Calculated properties

HSE06 gives vanadium at the Si position adjacent to a C vacancy defect in 4H-silicon carbide (4H polytype, charge +2, spin 1/2, on the hexagonal site of C and the quasi-cubic site of Si, about Cs symmetry, nucleus: C with 4 Si at 1.86 to 1.97 Å, 2.85 Å from the atom with the most spin) a ¹³C Fermi contact term a of 9.10 MHz, a ¹³C anisotropic hyperfine parameter b (A∥ = a + 2b) of 2.59 MHz, a ∫(ρ↑ − ρ↓) dV over the atom's Voronoi cell of 0.017 electrons, an integrated s spin density inside the atomic PAW sphere of 0.002 electrons and an integrated p spin density inside the atomic PAW sphere of 0.009 electrons.

HSE06 gives B on C's site next to Ge on C's site in C (Fd-3m) (charge 0, spin 1/2, about C3v symmetry, nucleus: C with 4 C at 1.52 to 1.55 Å, 5.35 Å from the atom with the most spin, mean of 3 alike) a ¹³C Fermi contact term a of 3.39 MHz, a ¹³C anisotropic hyperfine parameter b (A∥ = a + 2b) of 0.98 MHz, a ∫(ρ↑ − ρ↓) dV over the atom's Voronoi cell of 0.006 electrons, an integrated s spin density inside the atomic PAW sphere of 0.001 electrons and an integrated p spin density inside the atomic PAW sphere of 0.004 electrons.

DD-PBE0 on HSE06 geometries predicts that C on O's site next to interstitial H in HfO2 (Pca21) (charge 0, spin 1/2, on the O site with 3 Hf at a mean 2.10 Å, about C1 symmetry, nucleus: C with 1 H at 1.10 Å and 3 Hf at 2.14 to 2.29 Å, part of the defect and with the most spin) (remark: this charge is never the stable one; the electron may be partly the host's own) has a ¹³C Fermi contact term a of 37.7 MHz, a ¹³C anisotropic hyperfine parameter b (A∥ = a + 2b) of 62.4 MHz and a ∫(ρ↑ − ρ↓) dV over the atom's Voronoi cell of 0.651 electrons.

r²SCAN on HSE06 geometries predicts that the C-Li pair (C_O–Li_Ga) in β-gallium(III) oxide (C2/m, no. 12) (charge +1, spin 1/2, on the Ga site with 6 O at a mean 2.00 Å and the O site with 4 Ga at a mean 2.01 Å, about Cs symmetry, nucleus: C with 2 O at 1.39 Å, 1 Ga at 2.01 Å and 1 Li at 2.11 Å, part of the defect and with the most spin) (remark: this charge is never the stable one; in a test radical the isotropic part was over 25% off the all-electron value) has a ¹³C Fermi contact term a of 210 MHz and a ¹³C anisotropic hyperfine parameter b (A∥ = a + 2b) of 71.9 MHz.

DD-PBE0 on HSE06 geometries gives the Be-C pair (Be_B–C_N) in c-boron nitride (charge -1, spin 1/2, about C3v symmetry, nucleus: C with 3 B at 1.55 Å and 1 Be at 1.82 Å, part of the defect and with the most spin) a ¹³C Fermi contact term a of 37.6 MHz, a ¹³C anisotropic hyperfine parameter b (A∥ = a + 2b) of 62.1 MHz and a ∫(ρ↑ − ρ↓) dV over the atom's Voronoi cell of 0.558 electrons.